Simulation summary

- low-density amorphous InGaZnO₄ (4.75 g/cm³), In atom (neighbours O at 2.09, 2.09, 2.12, 2.13 and 2.23 Å; nearest metal Ga at 2.98 Å; 2.83 Å from the defect) at interstitial H (charge 0; as H on metal; nearest metals Zn at 1.7 Å, In at 2.6 Å, In at 2.8 Å, In at 3.0 Å and Ga at 3.2 Å): r2SCAN (remark: a learned potential made the glass; the structure isn't a minimum in HSE06; this method's Ga and In couplings were 30 to 70% too small in two measured radicals; the isotropic part lacks core polarization; this form is never the stable one in HSE06) A_iso(¹¹⁵In) -38.9 MHz, A_min(¹¹⁵In) (hyperfine principal value of smallest magnitude) -37.2 MHz, intermediate-magnitude principal value of the ¹¹⁵In hyperfine tensor -38.7 MHz, largest-magnitude eigenvalue of the In-115 hyperfine matrix -40.8 MHz